Computed values

Formula  System  Theory  Remark  Gibbs free energy of the reactant complex relative to the separated reactants at 25 °C [kJ mol⁻¹]  Activation free energy ΔG‡ for breaking the Mo-O bond at 25 °C (referenced to infinitely separated reactants) [kJ mol⁻¹]  G(product complex) − G(separated reactants) at 25 °C [kJ mol⁻¹]
the aqueous cleavage of the Mo-O bond of MoO2(OH)-OMoO2OH (a cluster model of MoO3) by acid hydrolysis with H3O⁺  4 further explicit waters, etchant at 1 mol/L, hydrolysis  LC-ωPBE-D3(BJ)/SMD//B3LYP-D4  this method missed its lab check; includes the metal's uptake of water; the metal may hold too few waters; forms with a further bridge, which can be much lower, were left out  16.4  48.2  26.9